[DFT (PBE)] CoAg2Cu (P-6m2): magnetic moment per atom = 0.44 μB per atom